Calculated properties

Q: What does LDA on r²SCAN geometries give for the CTB on (111) in elemental silicon (space group Fd-3m, cubic) (under 2% tensile biaxial strain in the plane) (remark: not checked against measurements)?
A: The planar fault energy is 21.5 mJ/m².

Task: estimate the PBEsol on r²SCAN geometries result for the CTB on (112) in elemental tantalum (space group Im-3m, cubic) (after sliding sideways from the ideal structure, under 3% tensile strain along the plane's normal, counting the work against that constant stress) (remark: not checked against measurements).
Answer: planar fault energy 238 mJ/m²

Task: estimate the PBEsol on r²SCAN geometries result for the I_2 stacking fault on (0001) in indium mononitride (space group P63mc, hexagonal) (under 3% tensile strain along the plane's normal, counting the work against that constant stress) (remark: not checked against measurements).
Answer: planar fault energy 48.3 mJ/m²

Task: estimate the r2SCAN result for the hexagonal stacking inclusion, four layers thick, on (111) in aluminium antimonide (space group F-43m, cubic) (both faces together) (remark: not checked against measurements).
Answer: planar fault energy 61.2 mJ/m² and unrelaxed fault energy 63.0 mJ/m²

Q: What does LDA on r²SCAN geometries give for the (0001) 1SSF(4,2) in carborundum (space group P63mc, hexagonal) (6H polytype, Zhdanov numbers counted towards the Si face, under 2% compressive biaxial strain in the plane) (remark: not checked against measurements)?
A: The planar fault energy is 3.2 mJ/m².

Task: estimate the HSE06 on r²SCAN geometries result for the intrinsic stacking fault on (111) in a random zinc-blende ZnSe0.25S0.75 alloy (without segregation) (remark: the same calculation in r2SCAN missed its lab check).
Answer: excess energy of the fault per unit area 7.3 mJ/m²

Q: What does RPBE on r²SCAN geometries give for the I_2 stacking fault on (0001) in zinc metal (space group P63/mmc, hexagonal) (remark: not checked against measurements)?
A: The planar fault energy is 87.7 mJ/m².

Q: What does r2SCAN give for the superlattice intrinsic stacking fault on (111) in Al3Sc (space group Pm-3m) (with a shift of 1/3[-1-12]) (remark: this method missed its lab check)?
A: The planar fault energy is 224 mJ/m².

Task: estimate the PBEsol on r²SCAN geometries result for the (0001) I1 intrinsic stacking fault in cadmium monosulfide (space group P63mc, hexagonal) (under 2% tensile biaxial strain in the plane) (remark: not checked against measurements).
Answer: planar fault energy 6.3 mJ/m²

Q: What does RPBE on r²SCAN geometries give for the anti-phase boundary on the (110) plane in CuZn (space group Pm-3m, cubic) (with a shift of 1/2[1-11]) (remark: the same calculation in r2SCAN missed its lab check)?
A: The planar fault energy is 78.4 mJ/m².

Task: estimate the LDA on r²SCAN geometries result for the extrinsic (extra-plane) stacking fault on (0001) in hafnium metal (space group P63/mmc, hexagonal) (remark: not checked against measurements).
Answer: planar fault energy 455 mJ/m²

Q: What does r2SCAN give for the (111) ISF in iridium (space group Fm-3m, cubic) (in a short supercell) (remark: this method missed its lab check on alloys)?
A: The planar fault energy is 456 mJ/m².

Task: estimate the LDA on r²SCAN geometries result for the hexagonal stacking inclusion, four layers thick, on (111) in palladium (space group Fm-3m, cubic) (both faces together) (remark: not checked against measurements).
Answer: planar fault energy 387 mJ/m²

Task: estimate the HSE06 on r²SCAN geometries result for the coherent twin boundary through the anions on (111) in PbTe (space group Fm-3m) (remark: not checked against measurements).
Answer: planar fault energy 69.5 mJ/m²

Task: estimate the HSE06 on r²SCAN geometries result for the intrinsic stacking fault on (111) in GaAs (space group F-43m) (in a short supercell) (remark: the same calculation in r2SCAN missed its lab check on alloys).
Answer: planar fault energy 43.8 mJ/m²

Q: What does PBEsol on r²SCAN geometries give for the hexagonal stacking inclusion, four layers thick, on (111) in cadmium(II) selenide (space group F-43m, cubic) (both faces together) (remark: not checked against measurements)?
A: The planar fault energy is 6.6 mJ/m².